Within HSE06 hybrid DFT, iron substituting for hafnium (FeHf) in monoclinic HfO2 (charge +1, spin 5/2, about C1 symmetry, nucleus: O with 1 Fe at 1.87 Å and 2 Hf at 2.09 to 2.10 Å, 1.87 Å from the atom with the most spin) is found to have a smallest-magnitude principal value of the ¹⁷O hyperfine tensor of -3.71 MHz, a ¹⁷O HFC principal value A_ii (second largest in magnitude) of 4.98 MHz, a largest-magnitude principal value of the ¹⁷O hyperfine tensor of -10.4 MHz and a core contribution to the ¹⁷O Fermi contact term of -0.72 MHz.
An oxygen-site vacancy (VO) in rutile TiO2 (P42/mnm) (charge +1, spin 1/2, about Cs symmetry, nucleus: O with 3 Ti at 1.87 to 1.99 Å, 1.99 Å from the atom with the most spin) was studied in HSE06 hybrid DFT (remark: the defect's images may have set the spin's place; its structure isn't quite that of the measured centre), where its smallest-magnitude principal value of the ¹⁷O hyperfine tensor equals 0.35 MHz, its ¹⁷O HFC principal value A_ii (second largest in magnitude) equals 9.02 MHz, its largest-magnitude principal value of the ¹⁷O hyperfine tensor equals 11.2 MHz and its core contribution to the ¹⁷O Fermi contact term equals -1.30 MHz.
The vacancy–carbon complex (VAl–CAl) in α-Al2O3 (charge 0, spin 1, about C1 symmetry, nucleus: O with 4 Al at 1.85 to 2.07 Å, 2.45 Å from the atom with the most spin) was studied in HSE06 hybrid DFT (remark: the ground state is unsure), where its smallest-magnitude principal value of the ¹⁷O hyperfine tensor equals 1.39 MHz, its ¹⁷O HFC principal value A_ii (second largest in magnitude) equals 1.55 MHz, its largest-magnitude principal value of the ¹⁷O hyperfine tensor equals -32.4 MHz and its core contribution to the ¹⁷O Fermi contact term equals 9.38 MHz.
Within HSE06 hybrid DFT, the vacancy–magnesium complex (VO–MgSi) in α-quartz SiO2 (P3221) (charge -1, spin 1/2, about C1 symmetry, nucleus: O with 1 Si at 1.56 Å and 1 Mg at 1.84 Å, 3.38 Å from the atom with the most spin) is found to have a smallest-magnitude principal value of the ¹⁷O hyperfine tensor of -10.6 MHz, a ¹⁷O HFC principal value A_ii (second largest in magnitude) of -10.7 MHz, a largest-magnitude principal value of the ¹⁷O hyperfine tensor of -19.6 MHz and a core contribution to the ¹⁷O Fermi contact term of 2.10 MHz.
A vacancy of O next to interstitial H in α-quartz GeO2 (P3121) (charge 0, spin 1/2, about C1 symmetry, nucleus: O with 2 Ge at 1.74 to 1.79 Å, 4.25 Å from the atom with the most spin) was studied in HSE06 hybrid DFT (remark: this charge is never the stable one), where its smallest-magnitude principal value of the ¹⁷O hyperfine tensor equals -43.6 MHz, its ¹⁷O HFC principal value A_ii (second largest in magnitude) equals -44.7 MHz, its largest-magnitude principal value of the ¹⁷O hyperfine tensor equals -78.1 MHz and its core contribution to the ¹⁷O Fermi contact term equals 8.38 MHz.
The oxygen–oxygen complex (O_i–O_i) in beta-Ga2O3 (charge +1, spin 1/2, about C1 symmetry, nucleus: O with 1 O at 1.43 Å and 2 Ga at 1.89 to 1.94 Å, 2.46 Å from the atom with the most spin) was studied in HSE06 hybrid DFT (remark: this charge is never the stable one), where its smallest-magnitude principal value of the ¹⁷O hyperfine tensor equals 0.41 MHz, its ¹⁷O HFC principal value A_ii (second largest in magnitude) equals 0.57 MHz, its largest-magnitude principal value of the ¹⁷O hyperfine tensor equals -8.35 MHz and its core contribution to the ¹⁷O Fermi contact term equals 2.16 MHz.
An oxygen divacancy (VO–VO) in HfSiO4 (I41/amd) (charge -3, spin 1/2, about C1 symmetry, nucleus: O with 1 Si at 1.62 Å and 2 Hf at 2.09 to 2.26 Å, 2.26 Å from the atom with the most spin) was studied in HSE06 hybrid DFT, where its smallest-magnitude principal value of the ¹⁷O hyperfine tensor equals -3.32 MHz, its ¹⁷O HFC principal value A_ii (second largest in magnitude) equals -3.71 MHz, its largest-magnitude principal value of the ¹⁷O hyperfine tensor equals -16.4 MHz and its core contribution to the ¹⁷O Fermi contact term equals 2.82 MHz.
Aluminum substituting for silicon (AlSi) in sinoite (Si2N2O) (charge 0, spin 1/2, about C1 symmetry, nucleus: O with 2 Si at 1.61 to 1.64 Å, 2.64 Å from the atom with the most spin) was studied in HSE06 hybrid DFT, where its smallest-magnitude principal value of the ¹⁷O hyperfine tensor equals -7.12 MHz, its ¹⁷O HFC principal value A_ii (second largest in magnitude) equals -7.14 MHz, its largest-magnitude principal value of the ¹⁷O hyperfine tensor equals -21.3 MHz and its core contribution to the ¹⁷O Fermi contact term equals 3.54 MHz.